DFT results

CsCuInCl6 (C2) by r²SCAN+U+rVV10 -> nearest-neighbour Cu–Cl distance 2.30 angstrom, nearest-neighbour In–Cl distance 2.45 angstrom, nearest-neighbour Cs–Cl distance 3.39 angstrom
SrSiN2 (Cmce) by r2SCAN -> nearest-neighbour Si–N distance 1.71 angstrom, nearest-neighbour Sr–N distance 2.57 angstrom
Mg5CuZn (P4/mmm) by r2SCAN -> nearest-neighbour Mg–Cu distance 2.69 angstrom, shortest Mg–Mg bond length 2.94 angstrom, nearest-neighbour Mg–Zn distance 2.97 angstrom
Hf4AuSiC2 (P-6m2) by r2SCAN -> nearest-neighbour Hf–C distance 2.28 angstrom, nearest-neighbour Hf–Si distance 2.80 angstrom, nearest-neighbour Hf–Au distance 2.93 angstrom